We ran DFT (PBEsol) on Au2CdSiSe4 in I-42m (on the lattice of Ag2CdSiSe4) and found that its mean distance to the nearest neighbour is 2.433 Å and its mean distance from the Au site to its 4 nearest neighbours is 2.578 Å.

When 2H-molybdenum(IV) telluride in P6₃/mmc, no. 194 (+1.5% shear strain between [11-20] and [0001]) is calculated with r²SCAN+rVV10, the mean distance to the nearest neighbour is 2.719 Å, the shortest distance from Mo to its first shell of neighbours is 2.719 Å and the longest distance from Mo to its first shell of neighbours is 2.722 Å.

When AlAsSiS in P3m1 (+1% biaxial strain in the (0001) plane, other dimensions held) is calculated with HSE06+D3, the mean distance to the nearest neighbour is 2.350 Å, the shortest distance from Al to its first shell of neighbours is 2.322 Å and the longest distance from Al to its first shell of neighbours is 2.422 Å.

We ran DFT (PBEsol) on TiCoGe in P-62m, no. 189 (+1.6% uniaxial strain along [0001], other dimensions held) and found that its mean distance to the nearest neighbour is 2.448 Å, its shortest distance from Co to its first shell of neighbours is 2.362 Å and its longest distance from Co to its first shell of neighbours is 2.975 Å.

When ScPd₃B in Pm-3m, no. 221 (on the lattice of LaPd3B) is calculated with DFT (PBEsol), the mean distance to the nearest neighbour is 2.354 Å and the mean distance from the Sc site to its 12 nearest neighbours is 3.074 Å.

When ordered Ir₂Mg₀.₅Zn₀.₅Hf in I4/mmm, no. 139 (on the lattice of Ir4MgZnAl2) is calculated with DFT (r2SCAN), the mean distance to the nearest neighbour is 2.610 Å and the mean distance from the Hf site to its 8 nearest neighbours is 2.610 Å.

When ordered MgMo₀.₇₅W₀.₂₅N₂ in Imm2, no. 44 (-3% biaxial strain in the (001) plane, other dimensions held) is calculated with DFT (r2SCAN), the mean distance to the nearest neighbour is 2.082 Å, the shortest distance from N to its first shell of neighbours is 2.079 Å and the longest distance from N to its first shell of neighbours is 2.126 Å.

We ran DFT (r2SCAN) on Ti3Nb2Ru3 in Cmmm (+4.5% shear strain between [010] and [100]) and found that its mean distance to the nearest neighbour is 2.630 Å, its shortest distance from Ru to its first shell of neighbours is 2.628 Å and its longest distance from Ru to its first shell of neighbours is 2.756 Å.